DFT results

Mg2SnGeO4 (Pm)
functional: PBE+D3(BJ)
harmonic average of the effective mass of holes over crystal directions: 1.027 m_e

In2GaAsSb2 (P3m1), (11-20) surface plane, 6.7 Å slab
functional: DFT-PBE
mean nearest-neighbor separation: 2.672 angstrom
film thickness t from the outermost nuclear positions: 5.301 angstrom
shortest nearest-neighbor distance: 2.461 angstrom

Ba2YInTe5 (P21), neutral Ba vacancy (site 2 of 2), 36-atom cell
functional: DFT-r2SCAN
average displacement of first-nearest-neighbor atoms away from the defect site: 0.040 angstrom
greatest distance moved by any host atom: 0.098 angstrom

Ba2ZrTiO6 (Fm-3m), Nb atom occupying a Ti lattice site, 1 in every 4 substituted
functional: r2SCAN+D3(BJ)
remark: doubtful
net spin magnetization integrated over the cell: 0.333 μB
largest atomic spin magnetic moment: 0.064 μB